crystal, system, theory, remark, "change in transition-state energy from the clean surface, with both energies relative to the gas [eV]"
SiH₃N(CH₃)₂* → SiH₂N(CH₃)₂* + H* on the Si-terminated NbSi₂(101̄2) surface with 7.8 CH₃/nm² preadsorbed, slab area 1.53 × 10⁻¹⁴ cm² per cell, RPBE//rev-vdW-DF2, the surface itself rearranges; may include a further rebuilding of the surface; getting through the layer probably has a higher barrier; it binds differently on the clean surface, 1.90